Calculated properties

1. TiWCN [P3m1], -3% strain applied along the [0001] axis: DFT-PBEsol theoretical E_g 0.00 eV
2. Cu2As2O7 [C2/m]: PBE+D3 (remark: not the ground state) net magnetization 0.18 μB per atom